DFT results

tetragonal Zr4MoAu3 (P4/mmm) was studied in r2SCAN meta-GGA, where its magnetic moment per atom equals 0.00 μ_B/atom.
hexagonal Cr4AlGeC2 (P-6m2) was studied in r2SCAN meta-GGA, where its magnetic moment per atom equals 0.00 μ_B/atom.
rhombohedral CuFe2S4 (R3m) was studied in r2SCAN meta-GGA, where its magnetic moment per atom equals 0.00 μ_B/atom.
hexagonal Zr3Ti2Sb3 (P63/mcm) was studied in r2SCAN meta-GGA, where its magnetic moment per atom equals 0.00 μ_B/atom.
Within r2SCAN meta-GGA, trigonal LiAc3Ru2O9 (P-3m1) is found to have a magnetic moment per atom of 0.27 μ_B/atom.
Within r2SCAN meta-GGA, rhombohedral K2EuNb6F18 (R-3) is found to have a magnetic moment per atom of 0.26 μ_B/atom.
Within r2SCAN meta-GGA, tetragonal LaMnPdSi2 (I-4m2) is found to have a magnetic moment per atom of 0.81 μ_B/atom.
Within r2SCAN meta-GGA, orthorhombic AgP2O6 (Cmcm) is found to have a magnetic moment per atom of 0.00 μ_B/atom.
AcScNpO6 (P-31c) was studied in r2SCAN+U, where its magnetic moment per atom equals 0.11 μ_B/atom.
Within r2SCAN meta-GGA, Ti2CoCu (P4/mmm) is found to have a magnetic moment per atom of 0.02 μ_B/atom.
6H-perovskite Ba3InRu2O9 was studied in r2SCAN meta-GGA, where its magnetic moment per atom equals 0.00 μ_B/atom.
tetragonal CoRh2Pt9 (P4/mmm) was studied in r2SCAN meta-GGA, where its magnetic moment per atom equals 0.00 μ_B/atom.
tetragonal VMoCo6 (P4/mmm) was studied in r2SCAN meta-GGA, where its magnetic moment per atom equals 0.34 μ_B/atom.
Within r2SCAN+rVV10, monoclinic Rb3PbCe2S6 (C2/m) is found to have a magnetic moment per atom of 0.00 μ_B/atom.
Within r2SCAN meta-GGA, tetragonal CaMnPd6 (P4/mmm) is found to have a magnetic moment per atom of 0.00 μ_B/atom.
monoclinic TlNpBr4 (C2/c) was studied in r2SCAN+rVV10, where its magnetic moment per atom equals 0.67 μ_B/atom.